Within r²SCAN+rVV10, the reaction MoOCl4 → MoOCl3* + Cl* (dissociative adsorption) on clean (111) surface of Pt (A = 1.07 nm² per surface cell) (remark: its electronic state is in doubt; the saddle covers only a later part of the step) is found to have a Mo-Cl distance at the transition state (a bond that the reaction breaks) of 3.56 Å and a lower bound on the transition state's imaginary frequency of 48 cm-1.